InGaZnO$_{4}$ (amorphous, 6.9 surface OH per nm²), adsorbed product of the step O-GaEt2* + H2O → O-GaEt(OH)* + C2H6 (earlier: GaEt3 binds at O-H and loses Et as C2H6), coverage 0.86 per nm² by r2SCAN on r2SCAN+rVV10 geometries (remark: one small patch, and a learned potential made the glass; the surface is metastable, as it has a lower form; the product may have lower forms) → adsorbate-induced vacuum level shift relative to the adsorbate-free surface -0.33 eV
Al$_{2}$O$_{3}$ (amorphous, 7.2 surface OH per nm²), intact adsorbed WF6, coverage 0.90 per nm² by r2SCAN on r2SCAN+rVV10 geometries (remark: one small patch, and a learned potential made the glass; the surface is metastable, as it has a lower form; a bond of the surface opens) → adsorbate-induced vacuum level shift relative to the adsorbate-free surface 0.44 eV
β-Si$_{3}$N$_{4}$ (0001) facet functionalized with NH$_{2}$ at 6.0/nm² and NH at 6.0/nm², intact adsorbed GaMe3, coverage 0.67 per nm² by r2SCAN on r2SCAN+rVV10 geometries → adsorbate-induced vacuum level shift relative to the adsorbate-free surface 0.88 eV
hydroxyl-terminated wurtzite ZnO(0001) with bridging OH at a surface density of 5.6 nm⁻², adsorbed product of the step OH* + aniline → NHPh* + H2O, coverage 0.92 per nm² by r2SCAN on r2SCAN+rVV10 geometries (remark: the slab has an unscreened polarization field; the product may have lower forms) → adsorbate-induced vacuum level shift relative to the adsorbate-free surface 1.00 eV
α-cristobalite-type SiO$_{2}$(101) with a surface NH$_{2}$ concentration of 4.9 × 10¹⁸ m⁻², adsorbed product of the step N-H* + Hf(NEtMe)4 → N-Hf(NEtMe)3* + HNEtMe, coverage 0.61 per nm² by r2SCAN on r2SCAN+rVV10 geometries (remark: one of several forms of this termination; the surface is metastable, as it has a lower form; the product may have lower forms) → adsorbate-induced vacuum level shift relative to the adsorbate-free surface 0.37 eV
bare m-HfO$_{2}$($\bar{1}$11) surface, reacted HCOOH (split into CHO2 (on Hf) and H (on O)), coverage 0.76 per nm² by r2SCAN on r2SCAN+rVV10 geometries (remark: other products may be lower) → adsorbate-induced vacuum level shift relative to the adsorbate-free surface -0.31 eV
amorphous Si2N2O with 1.7 NH2, 3.4 OH and 3.4 NH per nm², reacted hexafluoroacetylacetone (enol) (split into C5HF6O2 (with no bond to the surface) and H (on N)), coverage 0.85 per nm² by r2SCAN on r2SCAN+rVV10 geometries (remark: one small patch, and a learned potential made the glass; the surface is metastable, as it has a lower form; other products may be lower) → adsorbate-induced vacuum level shift relative to the adsorbate-free surface 1.00 eV
hydroxylated anatase TiO2(001), with 4.7 terminal OH per nm², adsorbed product of the step O-Ti(OiPr)3* + H2O → O-Ti(OH)(OiPr)2* + iPrOH (earlier: Ti(OiPr)4 binds at O-H and loses OiPr as iPrOH), coverage 0.78 per nm² by r2SCAN on r2SCAN+rVV10 geometries (remark: the real surface's full reconstruction is left out; the product may have lower forms) → adsorbate-induced vacuum level shift relative to the adsorbate-free surface -0.65 eV